- SrCa2Ga [P4/mmm, #123]: DFT (r2SCAN) length of lattice vector a 3.784 Å, c-axis lattice parameter 10.04 Å, density 2.743 g/cm3, mean nearest-neighbour distance 3.341 Å
- SnPtS2Se2 [C2/m, #12], +0.8% strain applied along the [001] axis: r2SCAN+D3(BJ) length of lattice vector a 13.28 Å, length of lattice vector b 3.665 Å, c-axis lattice parameter 6.396 Å, density 6.370 g/cm3, mean nearest-neighbour distance 2.479 Å, shortest S–X distance (X in the first shell) 2.414 Å
- TiPdNiAu [I-4m2, #119]: DFT (r2SCAN) length of lattice vector a 3.859 Å, c-axis lattice parameter 7.711 Å, density 11.85 g/cm3, mean nearest-neighbour distance 2.728 Å
- TiIrCo4 [F-43m, #216]: DFT (r2SCAN) (remark: doubtful) length of lattice vector a 6.624 Å, density 10.87 g/cm3, mean nearest-neighbour distance 2.476 Å
- AgSn2 [Fm-3m, #225]: DFT (r2SCAN) length of lattice vector a 6.736 Å, density 7.503 g/cm3, mean nearest-neighbour distance 2.917 Å, shortest Sn–X distance (X in the first shell) 2.917 Å, longest center-to-vertex distance in the Sn coordination polyhedron 2.917 Å
- Zr2AlSi2 [C2/c, #15]: DFT (r2SCAN) length of lattice vector a 9.285 Å, length of lattice vector b 5.233 Å, c-axis lattice parameter 7.253 Å, density 5.188 g/cm3, mean nearest-neighbour distance 2.585 Å, angle between the a and c axes of the conventional cell 105.2 degrees
- BeHg4Se5 [I-4, #82], +1% (001) biaxial strain: DFT (r2SCAN) length of lattice vector a 9.489 Å, c-axis lattice parameter 5.906 Å, density 7.533 g/cm3, mean nearest-neighbour distance 2.463 Å, shortest Hg–X distance (X in the first shell) 2.666 Å, longest center-to-vertex distance in the Hg coordination polyhedron 2.716 Å
- Ti2SSeTe2 [P3m1, #156], -1.2% (0001) biaxial strain: r2SCAN+rVV10 length of lattice vector a 3.573 Å, c-axis lattice parameter 12.94 Å, density 5.364 g/cm3, mean nearest-neighbour distance 2.566 Å, shortest S–X distance (X in the first shell) 2.399 Å, longest center-to-vertex distance in the S coordination polyhedron 2.399 Å